First-principles data

orthorhombic As4BaCo2Nb2 in Imma / r²SCAN / density 6.56 g/cm³ / energy above competing phases 85 meV/atom / cohesive energy 4.60 eV/atom / states at Fermi level 0.53 per eV per atom
orthorhombic BiCoPb9Pd10Zr10 in Pmm2 / r²SCAN / density 10.11 g/cm³ / energy above competing phases 52 meV/atom / cohesive energy 4.77 eV/atom / states at Fermi level 0.18 per eV per atom
VRu2B in P21/c, no spin / r²SCAN / density 9.61 g/cm³ / cohesive energy 6.21 eV/atom / states at Fermi level 0.563 per eV per atom
monoclinic BiF7Ru in C2/m / r2SCAN+rVV10 / density 6.34 g/cm³ / energy above competing phases 61 meV/atom / cohesive energy 3.92 eV/atom